DFT results

Formula; System; Functional; Remark; Result
an isolated pair of neutral Xe and Hg atoms; lowest electronic state found, the interaction energy over the bare nuclei's repulsion; scalar-relativistic r2SCAN; not checked against measurements; "screening function (0.9 Å apart) 0.00846; screening function (1 Å apart) 0.00598; screening function (1.1 Å apart) 0.00423; screening function (1.2 Å apart) 0.00301; screening function (1.3 Å apart) 0.00217; screening function (1.4 Å apart) 0.00158"
isolated Fe⁰–Sr⁰ atom pair; pair potential normalized to the Coulomb repulsion of the bare nuclei, lowest electronic state obtained; scalar-relativistic r2SCAN; not checked against measurements; "screening function (0.25 Å apart) 0.178; screening function (0.3 Å apart) 0.142; screening function (0.35 Å apart) 0.110; screening function (0.4 Å apart) 0.0863; screening function (0.45 Å apart) 0.0696; screening function (0.5 Å apart) 0.0567"
isolated Be⁰–Ta⁰ atom pair; pair potential normalized to the Coulomb repulsion of the bare nuclei, lowest electronic state obtained; scalar-relativistic r2SCAN; not checked against measurements; "screening function (0.15 Å apart) 0.309; screening function (0.2 Å apart) 0.227; screening function (0.25 Å apart) 0.172; screening function (0.3 Å apart) 0.134; screening function (0.35 Å apart) 0.107; screening function (0.4 Å apart) 0.0854"
neutral Re atom interacting with a second neutral Re atom in vacuum; pair potential normalized to the Coulomb repulsion of the bare nuclei, lowest electronic state obtained; scalar-relativistic r2SCAN; not checked against measurements; "screening function (0.45 Å apart) 0.0412; screening function (0.5 Å apart) 0.0322; screening function (0.6 Å apart) 0.0195; screening function (0.7 Å apart) 0.0123; screening function (0.8 Å apart) 0.00796; screening function (0.9 Å apart) 0.00519"
isolated Be⁰–Xe⁰ atom pair; pair potential normalized to the Coulomb repulsion of the bare nuclei, lowest electronic state obtained; scalar-relativistic r2SCAN; not checked against measurements; "screening function (1.5 Å apart) 0.00528; screening function (1.6 Å apart) 0.00408; screening function (1.8 Å apart) 0.00252; screening function (2 Å apart) 0.00164; screening function (2.2 Å apart) 0.00111; screening function (2.4 Å apart) 0.000752"
isolated Be⁰–Sn⁰ atom pair; pair potential normalized to the Coulomb repulsion of the bare nuclei, lowest electronic state obtained; scalar-relativistic r2SCAN; not checked against measurements; "screening function (0.9 Å apart) 0.0202; screening function (1 Å apart) 0.0148; screening function (1.1 Å apart) 0.0110; screening function (1.2 Å apart) 0.00821; screening function (1.3 Å apart) 0.00611; screening function (1.4 Å apart) 0.00448"
isolated F⁰–Re⁰ atom pair; pair potential normalized to the Coulomb repulsion of the bare nuclei, lowest electronic state obtained; scalar-relativistic r2SCAN; "not checked against measurements; lacks spin-orbit coupling, which matters here"; "screening function (0.8 Å apart) 0.0136; screening function (0.9 Å apart) 0.00886; screening function (1 Å apart) 0.00572; screening function (1.1 Å apart) 0.00357; screening function (1.2 Å apart) 0.00209; screening function (1.3 Å apart) 0.00109"
an isolated pair of neutral Sr and Xe atoms; lowest electronic state found, the interaction energy over the bare nuclei's repulsion; scalar-relativistic r2SCAN; not checked against measurements; "screening function (2.4 Å apart) 0.000266; screening function (2.6 Å apart) 0.000160; screening function (2.8 Å apart) 9.82e-05; screening function (3 Å apart) 6.28e-05; screening function (3.25 Å apart) 3.82e-05; screening function (3.5 Å apart) 2.45e-05"
an isolated pair of neutral C and K atoms; lowest electronic state found, the interaction energy over the bare nuclei's repulsion; scalar-relativistic r2SCAN; not checked against measurements; "screening function (1.4 Å apart) 0.00395; screening function (1.5 Å apart) 0.00283; screening function (1.6 Å apart) 0.00196; screening function (1.8 Å apart) 0.000176; screening function (2 Å apart) -0.00162; screening function (2.2 Å apart) -0.00279"
isolated Ca⁰–Cr⁰ atom pair; pair potential normalized to the Coulomb repulsion of the bare nuclei, lowest electronic state obtained; scalar-relativistic r2SCAN; not checked against measurements; "screening function (1.1 Å apart) 0.00719; screening function (1.2 Å apart) 0.00506; screening function (1.3 Å apart) 0.00353; screening function (1.4 Å apart) 0.00246; screening function (1.5 Å apart) 0.00174; screening function (1.6 Å apart) 0.00128"
isolated V⁰–Ge⁰ atom pair; pair potential normalized to the Coulomb repulsion of the bare nuclei, lowest electronic state obtained; scalar-relativistic r2SCAN; not checked against measurements; "screening function (0.25 Å apart) 0.187; screening function (0.3 Å apart) 0.146; screening function (0.35 Å apart) 0.117; screening function (0.4 Å apart) 0.0946; screening function (0.45 Å apart) 0.0739; screening function (0.5 Å apart) 0.0581"
isolated Li⁰–Re⁰ atom pair; pair potential normalized to the Coulomb repulsion of the bare nuclei, lowest electronic state obtained; scalar-relativistic r2SCAN; "not checked against measurements; lacks spin-orbit coupling, which matters here"; "screening function (0.7 Å apart) 0.0265; screening function (0.8 Å apart) 0.0184; screening function (0.9 Å apart) 0.0128; screening function (1 Å apart) 0.00885; screening function (1.1 Å apart) 0.00620; screening function (1.2 Å apart) 0.00443"
isolated Cu⁰–Zr⁰ atom pair; pair potential normalized to the Coulomb repulsion of the bare nuclei, lowest electronic state obtained; scalar-relativistic r2SCAN; "not checked against measurements; r2SCAN's free Zr atom has a configuration that isn't the lowest in CCSD(T)"; "screening function (0.9 Å apart) 0.0100; screening function (1 Å apart) 0.00682; screening function (1.1 Å apart) 0.00467; screening function (1.2 Å apart) 0.00317; screening function (1.3 Å apart) 0.00212; screening function (1.4 Å apart) 0.00139"
isolated Na⁰–Se⁰ atom pair; pair potential normalized to the Coulomb repulsion of the bare nuclei, lowest electronic state obtained; scalar-relativistic r2SCAN; not checked against measurements; "screening function (0.5 Å apart) 0.0708; screening function (0.6 Å apart) 0.0499; screening function (0.7 Å apart) 0.0344; screening function (0.8 Å apart) 0.0233; screening function (0.9 Å apart) 0.0159; screening function (1 Å apart) 0.0112"
an isolated pair of neutral Al and Fe atoms; lowest electronic state found, the interaction energy over the bare nuclei's repulsion; scalar-relativistic r2SCAN; not checked against measurements; "screening function (0.15 Å apart) 0.352; screening function (0.2 Å apart) 0.268; screening function (0.25 Å apart) 0.214; screening function (0.3 Å apart) 0.170; screening function (0.35 Å apart) 0.134; screening function (0.4 Å apart) 0.106"
an isolated pair of neutral V and Cu atoms; lowest electronic state found, the interaction energy over the bare nuclei's repulsion; scalar-relativistic r2SCAN; not checked against measurements; "screening function (0.5 Å apart) 0.0589; screening function (0.6 Å apart) 0.0365; screening function (0.7 Å apart) 0.0237"